Computed values

Formula & Method & Remark & Result \\
\hline
ZnGeP$_{2}$(110)/CuGaS$_{2}$(110) heterointerface & r2SCAN+rVV10 with HSE06 band edges & not checked against measurements & valence band offset ΔE$_{v}$ (positive if lower in CuGaS$_{2}$) 0.38 eV; conduction band offset ΔE$_{c}$ (positive if lower in CuGaS$_{2}$) 0.06 eV \\
a-HfO$_{2}$ with a crystalline CrOs metal gate, interfacial oxygen 2 nm⁻² & r²SCAN & a learned potential made the glass & workfunction of the detached gate metal 5.346 eV; rigid work of separation 2.624 J/m² \\
GaAs/Al$_{0.0625}$In$_{0.9375}$P interface, pseudomorphic on GaAs(001) & HSE06 + SOC & - & conduction band offset ΔE$_{c}$ (positive if lower in GaAs) -0.063 eV; valence band offset ΔE$_{v}$ (positive if lower in Al0.0625In0.9375P) 0.335 eV; calculated E$_{g}$(GaAs) 1.304 eV; calculated E$_{g}$(Al0.0625In0.9375P) 1.576 eV \\
amorphous SiO2/largely crystalline HfO2 with an oxide layer of 50% Ge and 50% Pm & r²SCAN & a learned potential made the glass & gate threshold voltage shift -0.233 V; added thickness 2.651 Å; formation energy per cation from the crystalline oxide -0.118 eV \\
GaSb(111)A with a SrSn(010) overlayer & r2SCAN+rVV10 & this method failed a lab check: work of separation & work of separation per unit area 0.93 J/m² \\
RuAl(110) on VC(001) (rock salt structure) & r2SCAN+rVV10 & - & interface separation energy 3.27 J/m²; metal–substrate work of adhesion W$_{a}$ (not exceeding 2σ_metal) 3.27 J/m²; contact angle 78 °; interfacial distance 1.91 Å \\
NbSi$_{2}$–BeTe(001) interface & r²SCAN & - & interface energy per unit area 1.48 J/m² \\
Ca$_{3}$Ti$_{2}$O$_{7}$(100) with a Ga(001) overlayer & r2SCAN+rVV10 & this method failed a lab check: work of separation & work of separation per unit area 0.90 J/m² \\